Calculated properties

Compound	Symmetry	System	Method	Remark	Result
wurtzite GaN	P63mc	B on Ga's site next to interstitial Li, charge +1, Cs symmetry, local vibrational mode: the 8th highest of 9, in a phonon gap	DFT-r2SCAN	its lab check passed, but had no case like this	ν_harm 382 cm⁻¹; harmonic mode frequency ω (defect Li as ⁶Li instead of ⁷Li) 390 cm⁻¹; harmonic vibrational frequency with the defect's ¹¹B replaced by ¹⁰B 387 cm⁻¹; harmonic wavenumber after ¹⁴N → ¹⁵N isotope substitution at an N site 1.79 Å from the defect B atom 380 cm⁻¹
the aqueous cleavage of the Si-O bond of Si(OSiH3)(OH)2-OSiH3 (a cluster model of SiO2) by H3PO4 with H3O⁺	-	3 further explicit waters, etchant at 1 mol/L, its parts already together, associative path	PBE0-D3(BJ)/SMD//B3LYP-D4	this method missed its lab check	Gibbs free energy of the reactant complex relative to the separated reactants at 25 °C 21.3 kJ mol⁻¹; ΔG‡(TS1) vs. separated reactants (Si–O formation, 25 °C) 71.8 kJ mol⁻¹; relative free energy ΔG of the adduct IM1 at 25 °C (separated reactants taken as zero) 59.5 kJ mol⁻¹; ΔG of TS2 vs. separated reactants (H transfer, 25 °C) 67.0 kJ mol⁻¹; G(INT2, adduct) − G(separated reactants) at 25 °C 69.5 kJ mol⁻¹; product-complex free energy at 25 °C, referenced to the free reactants 36.7 kJ mol⁻¹
the reaction SiHCl3* → SiHCl2* + Cl* on Ni/Si-terminated NiSi(111) precovered with 1.3 iPr-amd per nm²	-	1.54 nm² cell, iPr-amd: N,N'-diisopropylacetamidinate	RPBE//rev-vdW-DF2	not checked against measurements	energy of reaction with all species adsorbed separately -0.75 eV
dissociation of adsorbed CH3CH(CH3)OH into adsorbed CH3CH(CH3)O and H on Cl-precovered Rh(111) (6.0 Cl atoms per nm²)	-	1.01 nm² cell	harmonic transition-state theory on rev-vdW-DF2	this method missed its lab check on clean surfaces' barriers; may be too fast, as any rise to the separated fragments isn't counted	log10(kf/s⁻¹) at 200 °C 2.6; log10(kf/s⁻¹) at 300 °C 4.3; log10(kf/s⁻¹) at 400 °C 5.6
CH3OH* → CH3* + OH* on CO/Ir(111) (CO precoverage = 7.8 nm⁻²)	-	1.03 nm² cell	RPBE//rev-vdW-DF2	the layer rearranges into a higher form than its reference, and a lower one may exist; a lower path, on which other bonds change too, may exist	reverse activation energy relative to the separately adsorbed products 1.87 eV; TS energy vs. gas-phase reactant 3.10 eV; ETS(covered) − ETS(clean), both relative to the gas phase 0.87 eV
SiH2Cl2 adsorbed on Si-terminated C54-TiSi2(111) precovered with 5.9 I per nm²	-	1.36 nm² cell	r²SCAN+rVV10//rev-vdW-DF2	the same calculation in rev-vdW-DF2 missed its lab check on clean surfaces; the surface itself rearranges; the layer rearranges into a lower form than its reference	ΔE_ads (negative for stable adsorption) -0.42 eV
aqueous conversion of [Hf(C4H4O5)(H2O)5]²⁺ (dodecahedral, singlet, ligand bound by 1 alcohol O and 2 carboxyl O, protonated at carboxyl O) to [Hf(C4H4O5)(H2O)6]²⁺ (dodecahedral, singlet, ligand bound by 1 alcohol O and 1 carboxyl O, protonated at carboxyl O)	-	balanced by liquid water; ligand, in any protonation state: L-malate	LC-ωPBE-D3(BJ)/SMD//B3LYP-D4 with no outer waters	not checked against measurements	change in standard Gibbs free energy at 25 °C 3.9 kJ mol⁻¹
amorphous mixed oxide of indium, gallium and zinc in the atomic proportions 4:1:1	-	In atom (bonded to 5 O; 3.58 Å from the defect) at interstitial H (charge -1; as a hydroxyl; nearest metals Ga at 2.5 Å, Ga at 2.5 Å, In at 2.6 Å, In at 2.7 Å and In at 2.8 Å)	DFT-r2SCAN	such values missed their lab check, which had only other elements; a learned potential made the glass; the structure isn't a minimum in HSE06; metals trap two of the electrons, and in HSE06 such forms are almost never as stable as charge +1; the sign means little, as η is near 1	quadrupole coupling constant C_Q of ¹¹⁵In -275 MHz; electric field gradient asymmetry parameter 0.96